{"formula": "Cu2NiAg3Al2", "sg": "Pm", "xc": "MACE-MPA-0 (machine-learned potential)", "energy of mixing ΔE_mix (reference states: Cu3Ag3Al2 and Ni3Ag3Al2, both in space group Pmm2) [meV per atom]": -3.954}